DFT results

[HSE06@PBE] orthorhombic zinc monoantimonide, (001)-oriented surface, d_slab = 12.3 Å: electron affinity = 4.16 eV
[HSE] GaPO₄ (gallium orthophosphate) (#82), (100)-oriented surface, d_slab = 7.4 Å: electron affinity = 4.80 eV
[HSE] wurtzite magnesia (#186), (10-10)-oriented surface, d_slab = 11.4 Å: electron affinity = 2.19 eV; vs experiment: MgO (Fm-3m): electron affinity 0.85 eV
[LDA] GeSe (germanium monoselenide), two-dimensional crystal: electron affinity = 3.65 eV